Calculated properties

With rev-vdW-DF2//r2SCAN+rVV10, we obtain for a full inhibitor layer of acetone (bound by acetone → C3H5O* + ½ H2) on bare tungsten(110) (surface cell area 1.48 nm², 4.7 molecules nm⁻²) (remark: r2SCAN+rVV10 missed its lab check on layers' densities and losses) an average reaction energy per molecule of -1.50 eV and a ΔE_r of re-attaching the weakest-held molecule of -0.72 eV. Calculations on aqueous [In(C5H5N)(H2O)5]³⁺ (octahedral, singlet, ligand bound by 1 ring N; ligand, in any protonation state: pyridine) with ωB97M-V/SMD//B3LYP-D4 with no outer waters yield a WBI between In and the donor N atom in the ligand ring of 0.42, a lowest In–OH2 Wiberg bond index of 0.31 and a max. WBI(In–OH2) of 0.32.